DFT results

clean Cu(111) vs. amorphous Ta₂O₅ with 4.7 OH/nm², initial uptake of HfCl4 with no inhibitor, precursor at 10 Pa / transition-state theory on r²SCAN+rVV10 (no better than guessing on published processes) (remark: this method missed its lab check on sticking probabilities; first steps on ideal surfaces, not a film's selectivity; one patch of a glass that a learned potential made; the limits are for a further step that takes 1 s or no time; the slab has a lower form; this approach missed its lab check on selectivity; uptake on Ta2O5 may be too high) / minimum log10 ratio of the uptake rate on Cu(111) to that on Ta₂O₅ at 150 °C: -3.0 / minimum log10 ratio of the uptake rate on Cu(111) to that on Ta₂O₅ at 250 °C: -5.5 / minimum log10 ratio of the uptake rate on Cu(111) to that on Ta₂O₅ at 350 °C: -7.2 / upper bound for the uptake rate on Cu(111) relative to that on Ta₂O₅, as log10, at 150 °C: 0.0 / upper bound for the uptake rate on Cu(111) relative to that on Ta₂O₅, as log10, at 250 °C: 0.0 / upper bound for the uptake rate on Cu(111) relative to that on Ta₂O₅, as log10, at 350 °C: 0.0
the aqueous cleavage of the Si-Ge bond of Si(OSiH3)3-GeH3 (a cluster model of SiGe under its native oxide) by HF, 3 further explicit waters, etchant at 1 mol/L, associative path / r²SCAN-D4/SMD//B3LYP-D4 (remark: this method missed its lab check) / G_rel of the reactant complex (RC) at 25 °C, with the infinitely separated reactants set to zero: 34.6 kJ mol⁻¹ / ΔG‡(TS1) vs. separated reactants (Si–F formation + H transfer, 25 °C): 54.9 kJ mol⁻¹ / free-energy difference at 25 °C (first intermediate, an adduct, minus separated reactants): 45.9 kJ mol⁻¹ / G(TS2) − G(separated reactants) for the Si–Ge bond-breaking step at 25 °C: 73.1 kJ mol⁻¹ / ΔG(separated reactants → product complex) at 25 °C: -73.0 kJ mol⁻¹
one H2 molecule on free-standing pristine monolayer 1T-PtSe2 / HSE06-D3(BJ) on r²SCAN+rVV10 geometries (remark: r2SCAN+rVV10 missed its lab check on the few such cases measured) / physisorption energy (negative if bound): -0.066 eV
regular silicon-silicon bond close to the Si(001)/nitrided SiO₂ interface, 1.2 Å into the Si from interface 1, total charge 0, reaction: Si-Si + H2 → Si-H + H-Si / RPBE (remark: one path at one site in one model; not checked against measurements) / forward energy barrier: 2.14 eV / barrier height for the reverse reaction: 1.04 eV / reaction energy ΔE_r (E_FS − E_IS): 1.11 eV
tetragonal (P42/nmc) ZrO₂ co-doped with Al on 3.12% and Sc on 3.12% of the cation sites, with compensating vacancies on 1.56% of the O sites, stress-free, one quasi-random Zr30AlScO63 cell / HSE (remark: the same calculation in r2SCAN+rVV10 missed its lab check) / ε_r^S (static, mean): 52.7 / ε_min^S (static, smallest principal value): 19.8 / intermediate principal static dielectric constant at constant strain: 58.4 / greatest principal value of the static relative permittivity tensor at zero strain change: 79.8
Mn_Ti at the (011) twin boundary in C54 TiSi₂, one solute atom per 1.13 nm², with a the shortest axis and c the longest / GGA-PBEsol (remark: not checked against measurements) / effect of solute on work of separation, per solute atom, Rice-Wang (positive = cohesion-enhancing, negative = embrittling), ground-state solute site on either fracture surface: -0.63 eV
O(ads) on IrAl(110), Al/Ir-terminated / r²SCAN+rVV10//rev-vdW-DF2 (remark: the same calculation in rev-vdW-DF2 missed its lab check) / formation energy relative to H₂O(g) and H₂(g): -0.36 eV
gas-phase dissociative ionization e⁻ + Ir(EtCp)(C2H4)2 → Ir(EtCp)(C2H4)⁺ + C2H4 + 2 e⁻ / B2GP-PLYP-D3(BJ)//ωB97X-D3(BJ) (remark: not checked against measurements) / minimum energy thermochemically required for the reaction at 0 K: 8.88 eV
H₂O adsorbate on the (110) face of fluorinated rutile GeO₂, 5.6 terminal F/nm² and 5.6 bridging F/nm², coverage 0.93 per nm², intact / ωB97M-V//r²SCAN+rVV10 (remark: not checked against measurements; depends on the slab's thickness) / binding energy to the surface (negative if bound): -0.32 eV
Ni(NO)(ads) → Ni(ads) + NO(ads) on Ni(111) / harmonic transition-state theory on rev-vdW-DF2 (remark: this method missed its lab check on barriers; a ligand is bound by another atom than usual) / log10(k_f/s⁻¹) at 200 °C: 10.9 / log10(k_f/s⁻¹) at 300 °C: 11.2 / log10(k_f/s⁻¹) at 400 °C: 11.5
α-cristobalite SiO₂(101) terminated by 4.9 non-geminal single silanol groups per nm², reaction O-GaMe2* + O3 → O-GaMe(CH2-OOOH)* (oxidant's insertion; following O-H* + GaMe3 → O-GaMe2* + CH4; the grafted Ga is bonded to one O and one OH of the surface), 1.63 nm² cell / rev-vdW-DF2//r²SCAN+rVV10 (remark: not checked against measurements; an electron probably moves on adsorption; the surface has already gained unpaired spins) / adsorption energy of the reactant before it reacts (negative values mean binding): -0.28 eV
the reaction C2H2* + O* → CHC* + OH* on Co(0001) / rev-vdW-DF2 (remark: this method missed its lab check) / E_TS − E_IS, with the reactants adsorbed separately as the initial state: 1.45 eV